When the reaction O-H* + HfCp(NMe2)3 → O-Hf(NMe2)3* + CpH (HfCp(NMe2)3 = (cyclopentadienyl)tris(dimethylamido)hafnium) on (0001)-oriented hexagonal La2O3 with a hydroxyl-terminated surface carrying 10.0 OH sites per nm² (1.20 nm² surface unit cell) is calculated with optB88-vdW//r2SCAN+rVV10 (remark: not checked against measurements; other bonds change too; the slab has a lower form; the surface has many forms, and lower ones may exist), the reaction energy from the separated reactants to the adsorbed products is -1.49 eV, the reaction energy to the fully separated products, referenced to the separated reactants is -1.00 eV and the desorption energy of the gaseous by-product is 0.49 eV.
We ran r2SCAN+rVV10 on the reaction [C4H9S]* + AlHMe2 → Me* + [C4H9S]AlHMe (AlHMe2 = hydridodimethylaluminium) at a full inhibitor layer of butanethiol (bound by BuSH → C4H9S* + ½ H2; 6.1 per nm²) on bare Cu(111) surface (1.48 nm² surface unit cell) (remark: not checked against measurements) and found that its reaction energy to the fully separated products, referenced to the separated reactants is 1.07 eV.
When the reaction C2H5O* → C2H5* + O* at a full inhibitor layer of ethanol (bound by EtOH → C2H5O* + ½ H2; 5.9 per nm²) on bare Mo(110) surface (1.54 nm² surface unit cell) is calculated with RPBE//r2SCAN+rVV10 (remark: r2SCAN+rVV10 missed its lab check on layers' densities and losses; the products may lie far above their lowest places; the reference surface relaxed to a lower form), the energy of reaction to the adsorbed products is -0.25 eV.
We ran rev-vdW-DF2//r2SCAN+rVV10 on the reaction Si2Cl6 → Si(SiCl3)Cl2* + Cl* at a full inhibitor layer of aniline (bound by aniline → C6H6N* + ½ H2; 4.5 per nm²) on pristine (100) surface of TiN (1.78 nm² surface unit cell) (remark: not checked against measurements) and found that its reaction energy from the separated reactants to the adsorbed products is 1.10 eV.
When the reaction C4H9S* + H* → BuSH at a full inhibitor layer of butanethiol (bound by BuSH + NH2* → C4H9S* + NH3; 3.8 per nm²) on aminated (001) surface of monoclinic HfO2 with bridging NH2 and OH densities of 3.8 and 3.8 nm⁻², respectively (1.06 nm² surface unit cell) is calculated with optB88-vdW//r2SCAN+rVV10 (remark: r2SCAN+rVV10 missed its lab check on layers' densities and losses; the slab has a lower form), the energy of reaction to the adsorbed products is 0.36 eV, the ΔEr (gaseous product desorbed) is 1.70 eV and the desorption energy of the gaseous by-product is 1.34 eV.
When the reaction Hf(NMe2)4 → HfC6H18N3* + C2H5N* + H* (in which further bonds part too; Hf(NMe2)4 = tetrakis(dimethylamido)hafnium) on bare Ta(110) surface (1.23 nm² surface unit cell) is calculated with optB88-vdW//r2SCAN+rVV10 (remark: not checked against measurements), the reaction energy from the separated reactants to the adsorbed products is -4.44 eV.
When the reaction Ru(EtCp)* + H2 → RuH* + EtCpH on a-Ta2O5 at 4.7 OH nm⁻² with surface-bound O-Ru(EtCp)* from the Ru(EtCp)(dmpd) + O-H* ligand-exchange step with Hdmpd elimination (1.27 nm² surface unit cell) is calculated with rev-vdW-DF2//r2SCAN+rVV10 (remark: not checked against measurements; a structure isn't fully relaxed; one patch of a glass that a learned potential made; the precursor's own reaction is doubtful; the slab has a lower form), the reaction energy to the fully separated products, referenced to the separated reactants is 3.97 eV.
When the reaction O-[C3H9Si]* + Co(iPr-amd)2 → O-Co(iPr-amd)* + [C3H9Si]iPr-amd (Co(iPr-amd)2 = bis(N,N'-diisopropylacetamidinato)cobalt) at a full inhibitor layer of (dimethylamino)trimethylsilane (bound by SiMe3(NMe2) + H* → SiC3H9* + C2H7N; 2.8 per nm²), less one molecule per cell, on a-SiO2 with a surface OH coverage of 4.1 per nm² (1.45 nm² surface unit cell) is calculated with optB88-vdW//r2SCAN+rVV10 (remark: not checked against measurements; one patch of a glass that a learned potential made; the slab has a lower form), the reaction energy from the separated reactants to the adsorbed products is 1.49 eV.
When the reaction O-H* + MoO2Br2 → O-MoOBr2(OH)* on disordered RuO2 on Ru(0001) with an OH density of 3.8 nm⁻² (ruthenium native-oxide model) (1.57 nm² surface unit cell) is calculated with optB88-vdW//r2SCAN+rVV10 (remark: not checked against measurements; its electronic state is in doubt; one patch of a glass that a learned potential made; other bonds change too), the reaction energy from the separated reactants to the adsorbed products is -1.03 eV.
When the reaction Ru(cymene)(chd·H)* + H2 → RuH(cymene)* + chd·H2 on hydroxylated monoclinic ZrO2(-111), with 4.5 bridging OH per nm², carrying the product of O-H* + Ru(cymene)(chd) → O-Ru(cymene)(chd·H)* (1.33 nm² surface unit cell) is calculated with optB88-vdW//r2SCAN+rVV10 (remark: not checked against measurements), the reaction energy from the separated reactants to the adsorbed products is 0.41 eV, the reaction energy to the fully separated products, referenced to the separated reactants is 1.51 eV and the desorption energy of the gaseous by-product is 1.10 eV.
We ran optB88-vdW//r2SCAN+rVV10 on the reaction Al(iBu)3 → C12H26Al* + H* (by C-H scission; Al(iBu)3 = triisobutylaluminium) at a full inhibitor layer of butanethiol (bound by BuSH → C4H9S* + ½ H2; 5.7 per nm²), less one molecule per cell, on bare Ru(0001) surface (1.57 nm² surface unit cell) (remark: not checked against measurements) and found that its reaction energy from the separated reactants to the adsorbed products is -0.18 eV.
When the reaction Hf(NEtMe)4 → HfC9H24N3* + C3H8N* (Hf(NEtMe)4 = tetrakis(ethylmethylamido)hafnium) on bare (010) surface plane of NiSi (Pnma indexing, shortest cell edge along b) (2.26 nm² surface unit cell) is calculated with r2SCAN+rVV10 (remark: not checked against measurements; the slab has a lower form), the reaction energy from the separated reactants to the adsorbed products is -3.70 eV.
When the reaction MoCl5 → MoCl4* + Cl* at a full inhibitor layer of acetic acid (bound by AcOH + OH* → C2H3O2* + H2O; 4.1 per nm²), less one molecule per cell, on amorphous MoO3 surface bearing 4.1 OH groups per square nanometer, a model of the native oxide on Mo metal (1.46 nm² surface unit cell) is calculated with r2SCAN+rVV10 (remark: not checked against measurements; a product has no bond to the surface, and might desorb; a structure isn't fully relaxed; may be too low, as electrons probably enter the slab's coarsely sampled conduction band; one patch of a glass that a learned potential made; the reference layer relaxed to a lower form), the reaction energy from the separated reactants to the adsorbed products is -1.15 eV.
We ran ωB97M-V//r2SCAN+rVV10 with a CCSD(T) cluster correction on the reaction Ge-H* + Si2H6 → Ge-SiH2(SiH3)* + H2 on Ge(100)-(2×1) with two H per dimer, one on each dimer atom (1.28 nm² surface unit cell) (remark: not checked against measurements; other bonds change too) and found that its reaction energy from the separated reactants to the adsorbed products is -0.52 eV, its reaction energy to the fully separated products, referenced to the separated reactants is -0.46 eV and its desorption energy of the gaseous by-product is 0.06 eV.
When the reaction ZrCp(NMe2)3 → C11H22N3Zr* + H* (by C-H scission; ZrCp(NMe2)3 = (cyclopentadienyl)tris(dimethylamido)zirconium) at a full inhibitor layer of (dimethylamino)trimethylsilane (bound by SiMe3(NMe2) → SiC5H14N* + ½ H2; 2.0 per nm²), less one molecule per cell, on bare W(110) (1.48 nm² cell) is calculated with r2SCAN+rVV10 (remark: not checked against measurements), the reaction energy from the separated reactants to the adsorbed products is -2.63 eV.
We ran rev-vdW-DF2//r2SCAN+rVV10 on the reaction O-H* + Hf(NEtMe)4 → O-Hf(NEtMe)3* + HNEtMe (Hf(NEtMe)4 = tetrakis(ethylmethylamido)hafnium) on OH/H-terminated Si(100)-(2×1) (one of each per dimer, all OH on the same side of the dimer row) (1.18 nm² surface unit cell) (remark: not checked against measurements) and found that its reaction energy from the separated reactants to the adsorbed products is -2.36 eV, its reaction energy to the fully separated products, referenced to the separated reactants is -1.60 eV and its desorption energy of the gaseous by-product is 0.76 eV.